Computed values

Within rev-vdW-DF2, the reaction Ru(acac)2(CO)2* → Ru(acac)2(CO)* + CO* on Ru(0001) precovered with 1.9 acac per nm² (1.59 nm² cell, acac: acetylacetonate) (remark: the saddle has no imaginary mode on a rigid slab) is found to have a Ru-C bond length in the transition state (breaking bond) of 3.21 angstrom, a q_Bader(ads) at the TS of -1.28 e and a change in forward activation energy on including zero-point energy of 0.00 eV.